Simulation summary

[HSE06] Cd7 S3 Te4 (space group #160): calculated band gap E_g = 0.88 eV
[PBEsol] NbZrW2C4 (space group Imma), Imma order with 46% unlike pairs: calculated band gap E_g = 0.00 eV
[TM] C2H4O2SSe (space group Pc), at 3 GPa: calculated band gap E_g = 2.99 eV
[HSE06+D3(BJ)] Ga6 S1 Se3 Te2 (space group #156): calculated band gap E_g = 1.35 eV
[HSE06] H4Pb2CuO4Br2 (space group P4mm): calculated band gap E_g = 3.08 eV
[r²SCAN] Co3 Hf1 Si4 (space group #6): calculated band gap E_g = 0.00 eV
[PBEsol] ordered HfFeIrIn0.5Ga0.5 (space group #115): calculated band gap E_g = 0.00 eV
[rVV10] C2H12N12O4 (space group C2/c), at 1 GPa: calculated band gap E_g = 1.94 eV
[AK13] α-Ga2O3 (space group #167), (10-10) plane strained biaxially by +2.4%, remaining dimensions unchanged: calculated band gap E_g = 3.29 eV; vs measured: unstrained Ga2O3 (α, corundum, R-3c): band gap = 5.1 eV
[MGGAC] Li1 O2 Y1 (space group #129), keeping the LiBiO2 lattice: calculated band gap E_g = 2.54 eV
[r2SCAN+rVV10] Cd1 I2 O2 Sr2 (space group #12): calculated band gap E_g = 3.54 eV
[LDA] Al1 Bi1 S1 (space group #36), ε_biax = -1% in the (001) plane: calculated band gap E_g = 0.00 eV
[r2SCAN+D3(BJ)] Hf1 S8 Sn1 V2 (space group #10), ISPIN = 1: calculated band gap E_g = 0.00 eV
[LAK] Pb3S2Te (space group C2/m), C2/m order: calculated band gap E_g = 1.06 eV
[LDA] S2 Sn1, 2D sheet: calculated band gap E_g = 1.50 eV
[evGW0@PBEsol] CSe2 (space group Pa-3), at 1 GPa: calculated band gap E_g = 4.03 eV
[HISS] InGeBi (space group Cm), on the lattice of InGeSb: calculated band gap E_g = 0.00 eV
[SOGGA] C12 F8 N4 S2 (space group #12): calculated band gap E_g = 0.46 eV
[PBEsol+DMFT] RuIrO4 (space group Pmn21), -1.2% biaxial strain in the (001) plane: calculated band gap E_g = 0.00 eV
[r²SCAN] Ni3 Ti2 (space group #63), +3% axial strain along [100] at fixed cross-section: calculated band gap E_g = 0.00 eV
[optB88-vdW] Y2O2Te (space group I4/mmm), +2% biaxial strain in the (110) plane: calculated band gap E_g = 1.10 eV
[HSE06] Hf2 N5 Nb1 Ti2 (space group #166): calculated band gap E_g = 0.00 eV
[r²SCAN] Cu3 La2 Sn4 Zn1 (space group #115): calculated band gap E_g = 0.00 eV
[HSE06] O6 Pb1 Sr2 Zr1 (space group #53): calculated band gap E_g = 2.23 eV